Simulation summary

Q: What does ωB97M-V/C-PCM//B3LYP-D4 give for the aqueous cleavage of the Mo-O bond of MoO2(OH)-OMoO2OH (a cluster model of MoO3) by HF2⁻ (1 further explicit water, etchant at 1 mol/L, a path on which the metal first binds the new group) (remark: this method missed its lab check; includes the metal's uptake of water; the metal may hold too few waters; with so few waters the separated reactants lie too high, so the etchant seems too reactive; forms with a further bridge, which can be much lower, were left out)?
A: The Gibbs free energy change from the separated reactants to the product complex at 25 °C is -75.4 kJ mol⁻¹.

Q: What does LC-ωPBE-D3(BJ)/SMD//B3LYP-D4 give for the aqueous cleavage of the Sn-O bond of Sn(OH)3-OSn(OH)3 (a cluster model of SnO2) by NH2OH (by its O) (3 further explicit waters, etchant at 1 mol/L, a path on which the metal first binds the new group) (remark: this method missed its lab check; includes the metal's uptake of water; the metal may hold too few waters; forms with a further bridge, which can be much lower, were left out)?
A: The free energy of TS1 (Sn–O formation with H transfer) relative to the isolated reactants at 25 °C is -77.3 kJ mol⁻¹, the ΔG of the intermediate vs. separated reactants (bond intact, new ligand other than H2O on the metal, 25 °C) is -104.1 kJ mol⁻¹, the G_rel(TS2) at 25 °C (Sn–O bond rupture, isolated reactants = 0) is -65.6 kJ mol⁻¹ and the Gibbs free energy change from the separated reactants to the product complex at 25 °C is -66.2 kJ mol⁻¹.

Q: What does HSE06 on r²SCAN geometries give for a Zn atom (bonded to 4 O at 1.90 to 2.11 Å) in amorphous In-Zn oxide (In:Zn = 2:1) (defect-free, quenched sample 7) (remark: such values missed their lab check; a learned potential made the glass; the sign means little, as η is near 1)?
A: The C_Q(⁶⁷Zn) is -22.8 MHz.

Task: estimate the HSE06 + one-dimensional multiphonon theory result for F replacing O in cubic scandia (Ia-3) (M_tot = 0 μ_B at q = +1, M_tot = 1 μ_B at q = 0) (remark: from an extrapolated curve; other routes probably dominate; such values missed their lab check badly, and real capture can be far faster).
Answer: direct MPE electron capture cross section at room temperature (initial charge +1) 2.3e-16 cm², direct MPE electron capture cross section at 150 K (initial charge +1) 1.2e-16 cm², direct MPE electron capture cross section at 450 K (initial charge +1) 3.7e-16 cm², Cn (300 K, direct multiphonon capture, defect charge q = +1 before capture) 2.6e-09 cm³/s and Eσ for electron capture near 300 K, initial charge state q = +1 0.03 eV

Task: estimate the r²SCAN+rVV10 result for the reaction Si-O + HBr → Si-Br + H-O of one molecule with one Si-O bond in organosilicate glass (SiCOH) with CH3/Si = 1/3 (Si30C10O55H30 model) (a single 1.65 Å bond, picked for its low TS energy, between the attacked Si (bound to 3 O, 1 C) and the leaving O (bound to 2 Si, bond angle 122°)) (remark: barely checked against measurements; the glass is a bond-switching model; probably about 0.2 eV too low, to judge by coupled cluster on molecules).
Answer: TS energy (relative to the isolated molecule and bare glass) 0.74 eV and reaction barrier measured from the molecule's most stable state beside the bond 1.17 eV

Task: estimate the PBE0-D3(BJ)/SMD//B3LYP-D4 result for the oxidation by aqueous H2SO5 of the Si–Si bond in silicon modeled as a Si(SiH3)3–SiH3 cluster (3 extra waters included explicitly, relative to the preassociated etchant at 1 M, single-step oxidation path) (remark: this method missed its lab check; the change with temperature is unreliable; another saddle is lower in this method).
Answer: log10 of the per-bond transition state theory rate in s⁻¹ at 80 °C with 1 M preformed etchant complex -6.3 and log10 of the per-bond transition state theory rate in s⁻¹ at 130 °C with 1 M preformed etchant complex -5.1

Q: What does harmonic transition-state theory on rev-vdW-DF2 give for the reaction Rh(C2H4)2(acac)* → Rh(CH3C(O)CHC(CH2)O)(C2H4)2* + H* on Rh(211) precovered with 11.2 B per nm² (1.78 nm² cell, acac: acetylacetonate) (remark: this method missed its lab check on clean surfaces' barriers; may be too fast, as any rise to the separated fragments isn't counted)?
A: The log10(kf/s⁻¹) at 200 °C is 7.3, the log10(kf/s⁻¹) at 300 °C is 8.3, the log10(kf/s⁻¹) at 400 °C is 9.0 and the log10 γ at 300 °C, γ = reaction probability per gas-surface collision is 0.0.

Task: estimate the HSE06 ΔSCF result for a Si atom (bonded to 1 O at 1.66 Å, 2 Si at 2.36 to 2.61 Å and 1 Ge at 2.40 Å; 1.4 Å from the defect's centre; 0.8 Å into the Si0.5Ge0.5 from the interface) at an O vacancy (charge 0; 0.4 Å into the Si0.5Ge0.5 from the interface) in a stack of SiO2 on Si0.5Ge0.5(001) strained to Si (remark: atoms' shifts narrowly missed their lab check; one small model of the interface; the alloy is an ordered stand-in; the frozen core made Si's shifts 12% too large in test molecules).
Answer: Si 2p binding energy minus its average over interior sites of the Si0.5Ge0.5 without the defect 1.16 eV

Task: estimate the RPBE on r²SCAN geometries result for the recoil ejection of Mo from the surface of clean Mo(100) surface (outermost Mo pushed directly away from the surface along its normal, 9 Mo-Mo bonds holding it, 0.79 nm² cell at 0 K) (remark: the same calculation in r2SCAN missed its lab check on differences between elements' cohesive energies).
Answer: neutral Mo removal energy at frozen geometry 6.24 eV

Task: estimate the DD-r²SCAN result for Fe replacing Al in rhombohedral LAO (M_tot = 5 μ_B at q = 0, M_tot = 4 μ_B at q = -1) (remark: such values missed their lab check).
Answer: lattice relaxation energy in charge state 0, starting from the relaxed structure of charge state -1 1.06 eV, HR factor, q = 0, starting at the q = -1 geometry 22, effective phonon energy ħΩ in charge state 0, along the 0/-1 configuration coordinate 40 meV, lattice relaxation energy in charge state -1, starting from the relaxed structure of charge state 0 1.04 eV, HR factor, q = -1, starting at the q = 0 geometry 23 and effective phonon energy ħΩ in charge state -1, along the 0/-1 configuration coordinate 39 meV

Task: estimate the rev-vdW-DF2 result for subsurface interstitial O under the stepped Ru(10-15) surface (the most weakly bound atom of an adsorbed layer of 14.8 O atoms/nm² (15 per cell), with the others left on the surface, most stable site up to 2.15 Å deep).
Answer: vertical position of O above the clean surface's outermost atoms -0.89 Å, shortest d(O–Ru) 1.97 Å, shortest distance from this oxygen atom to another oxygen atom of the layer 2.63 Å and Bader effective charge of O -0.88 e

Q: What does r²SCAN give for Ga migration by the vacancy mechanism in Al (Fm-3m) (on Al's site, paired with a vacancy of Al)?
A: The Ga magnetic moment at the saddle point is 0 μ_B, the V_rel (saddle point) is 0.3 Å3 and the shortest Ga–Al separation in the transition-state geometry is 2.78 Å.